Calculated properties

When interstitial O in a stack of monoclinic HfO2(010) between TiN(001) electrodes (4.1 Å from the electrode's outer plane at interface 1, in the monoclinic HfO2, 9.4×10¹³ per cm²) is calculated with r²SCAN (remark: one site in one model; includes another atom's leaving its site; includes a wider rearrangement of the stack; only one void was searched; not checked against measurements), the formation energy with EF at the electrode Fermi level, relative to O₂ molecules is -6.33 eV. We ran r²SCAN on Si on Hf's site in a stack of amorphous HfO₂ between W(110) electrodes with 6.2 more O per nm² (7-fold O-coordinated site in a-HfO₂, 3.2 Å from the electrode's outermost plane at interface 1, 8.8×10¹³ cm⁻²) (remark: one site in one model; includes a wider rearrangement of the stack; not checked against measurements) and found that its defect formation energy at the Fermi level of the electrode, relative to Si and hcp Hf is 3.28 eV. We ran LAK on O interstitial in an Mo(110)/amorphous Al₂O₃/Mo(110) stack (at interface 2, 1.3 Å away from the last atomic plane of the electrode, 8.9×10¹³ cm⁻²) (remark: one site in one model; not checked against measurements) and found that its formation energy with EF at the electrode Fermi level, relative to O₂ molecules is -3.83 eV. We ran LAK on an O vacancy in a stack of orthorhombic Hf0.5Zr0.5O2 between TiN(111) electrodes with 5.6 more O per nm² (4.0 Å from the electrode's outer plane at interface 2, in the orthorhombic Hf0.5Zr0.5O2, at a site bonded to 2 Hf + 2 Zr, 6.3×10¹³ per cm²) (remark: one site in one model; not checked against measurements) and found that its formation energy with EF at the electrode Fermi level, relative to O₂ molecules is 6.40 eV, its O scavenging energy, site to electrode interstitial (negative if favorable) is 7.87 eV, its energy to transfer this site's O onto an already vacant N site of the electrode (negative if energetically favourable) is 1.56 eV and its ΔE for O transfer from this site to the nearest interface (negative = exothermic) is 2.67 eV. We ran r²SCAN on Cl on O's site in a stack of monoclinic HfO₂(001) between TaN(001) electrodes (distance to the outermost electrode plane 2.2 Å, interface 1, neighbours: 2 Hf, 1 Ta, sheet density 7.5×10¹³ cm⁻²) (remark: one site in one model; not checked against measurements) and found that its formation energy with EF at the electrode Fermi level, relative to Cl₂ and O₂ molecules is 4.65 eV. When substitutional O_C in the Ti₃AlC(001)-electrode/a-HfO₂/Ti₃AlC(001)-electrode stack (6-fold Ti-coordinated site in the electrode, 2.0 Å from interface 1, 7.2×10¹³ cm⁻²) is calculated with LAK (remark: one site in one model; not checked against measurements), the formation energy at the electrode's Fermi level (against O2 molecules and graphite) is -3.31 eV. When an O vacancy in a stack of amorphous ZrO2 between TiN(001) electrodes with 5.2 more O per nm² (7.8 Å from the electrode's outer plane at interface 1, in the amorphous ZrO2, at a site bonded to 3 Zr, 8.6×10¹³ per cm²) is calculated with HSE (remark: one site in one model; the defect moves or rebonds away from this site; includes another atom's leaving its site; includes a wider rearrangement of the stack; a lone defect's would differ; not checked against measurements), the formation energy with EF at the electrode Fermi level, relative to O₂ molecules is 2.49 eV, the ΔE for O scavenging from this site into an inner N site of the electrode, displaced N towards or into the interface (negative if favourable) is 2.32 eV, the energy to transfer this site's O onto an already vacant N site of the electrode (negative if energetically favourable) is -1.85 eV and the ΔE for O transfer from this site to the nearest interface (negative = exothermic) is 1.37 eV. We ran LAK on Hf-site Al in an o-phase Hf₀.₅Zr₀.₅O₂ capacitor with W(001) top and bottom electrodes (defect density 7.5×10¹³ cm⁻², site with O coordination number 6 in orthorhombic-phase Hf₀.₅Zr₀.₅O₂, 3.1 Å from the outer plane of the electrode at interface 1) (remark: one site in one model; far spins add noise; not checked against measurements) and found that its E_form at the electrode's EF, chemical potentials from fcc Al and hcp Hf is 2.08 eV. When interstitial H in a stack of amorphous HfO2 between Pt(111) electrodes (3.0 Å inside the electrode from interface 1, 9.9×10¹³ per cm²) is calculated with LAK (remark: one site in one model; run without spin; not checked against measurements), the formation energy with EF at the electrode Fermi level, relative to H₂ molecules is 0.47 eV. We ran HSE on the Al_Ti substitution in the TiN(001)/amorphous SiO₂/TiN(001) sandwich containing 1.7 extra O per nm² (interface 1, first electrode layer from the oxide, 5 nitrogen neighbours, N = 8.6×10¹³ cm⁻²) (remark: one site in one model; a hybrid's energy for a metal is a doubtful reference; not checked against measurements) and found that its E_form at the electrode's EF, chemical potentials from fcc Al and hcp Ti is 1.90 eV. We ran LAK on interstitial O in a stack of monoclinic HfO2(010) between Mo(110) electrodes with 5.6 more O per nm² (at interface 1, 1.3 Å away from the last atomic plane of the electrode, 9.4×10¹³ cm⁻²) (remark: one site in one model; not checked against measurements) and found that its formation energy with EF at the electrode Fermi level, relative to O₂ molecules is -3.81 eV. We ran HSE on interstitial C in a stack of amorphous HfO2 between Ru(0001) electrodes (1.0 Å from the electrode's outer plane at interface 1, 10.5×10¹³ per cm²) (remark: one site in one model; its own relaxation would lower it; run without spin; not checked against measurements) and found that its formation energy at the electrode's Fermi level (against graphite) is 0.01 eV. When Y on Al's site in a stack of amorphous Al2O3 between TiN(001) electrodes with 5.2 more O per nm² (3.6 Å from the electrode's outer plane at interface 1, in the amorphous Al2O3, at a site bonded to 1 N + 5 O, 8.6×10¹³ per cm²) is calculated with r²SCAN (remark: one site in one model; the defect moves or rebonds away from this site; includes a wider rearrangement of the stack; not checked against measurements), the formation energy at the electrode's Fermi level (against hcp Y and fcc Al) is -2.30 eV.